First-principles data

Calculations on the reaction Ru(EtCp)2 → C14H17Ru* + H* (by C-H scission; Ru(EtCp)2 = bis(ethylcyclopentadienyl)ruthenium) at a full inhibitor layer of FC6H4NH2 (bound by FC6H4NH2 → C6H5NF* + ½ H2; 2.5 per nm²), less one molecule per cell, on pristine Ru(0001) (supercell area of 1.57 nm²) with rev-vdW-DF2//r2SCAN+rVV10 (remark: not checked against measurements) yield a transition-state energy (relative to the separated reactants) of -0.12 eV, an activation barrier (from the adsorbed state) of 0.75 eV, a shift of the transition-state energy by the inhibitor (inhibited less uninhibited surface, each at its best site) of 1.71 eV and a reaction energy (from the separated reactants to the adsorbed products) of -0.77 eV.
With transition-state theory on HSE06-D3(BJ)//r2SCAN+rVV10, we obtain for the reaction O-[C3H9Si]* + Co(iPr-amd)2 → O-Co(iPr-amd)* + [C3H9Si]iPr-amd (Co(iPr-amd)2 = bis(N,N'-diisopropylacetamidinato)cobalt) at a full inhibitor layer of (dimethylamino)trimethylsilane (bound by SiMe3(NMe2) + H* → SiC3H9* + C2H7N; 2.8 per nm²), less one molecule per cell, on amorphous SiO<sub>2</sub> with 4.1 OH/nm² (surface cell area 1.45 nm², p = 10 Pa) (remark: not checked against measurements; a higher saddle may lie on the way; an unconfirmed saddle; one patch of a glass that a learned potential made; the slab has a lower form; with estimated vibrations) a log10 of the rate constant of the reaction from the adsorbed state in s⁻¹ (250 °C) of -23.4.
Calculations on MoO2Cl2 adsorbed on a full inhibitor layer of (dimethylamino)dimethyl(3,3,3-trifluoropropyl)silane (bound by SiMe2(C2H4CF3)(NMe2) → SiC7H15NF3* + ½ H2; 2.0 per nm²) on pristine Mo(110) (supercell area of 1.54 nm²) with r2SCAN+rVV10 (remark: not checked against measurements; the adsorbed precursor is ionized, so this holds only at about one per cell) yield a molecular adsorption energy (negative if bound) of -0.85 eV.
With transition-state theory on HSE06-D3(BJ)//r2SCAN+rVV10, we obtain for the reaction Ru(tmm)(CO)3 → Ru(tmm)(CO)2* + CO (Ru(tmm)(CO)3 = tricarbonyl(trimethylenemethane)ruthenium) at a full inhibitor layer of aniline (bound by aniline → C6H6N* + H*; 1.7 per nm²), less one molecule per cell, on bare amorphous HfO<sub>2</sub> substrate (surface cell area 1.19 nm², p = 10 Pa) (remark: not checked against measurements; one patch of a glass that a learned potential made; the reference layer relaxed to a lower form; with estimated vibrations) a Arrhenius activation energy of the reaction from the adsorbed state (250 °C) of 1.36 eV, a log10 of the rate constant of the reaction from the adsorbed state in s⁻¹ (250 °C) of 0.0, a log10 of the reverse rate constant in s⁻¹ (250 °C) of 8.7, a Arrhenius activation energy of desorption of the gaseous product (250 °C) of 0.34 eV, a log10 of the rate constant of desorption of the gaseous product in s⁻¹ (250 °C) of 11.7 and a log10 of the reaction probability per collision (250 °C) of -7.5.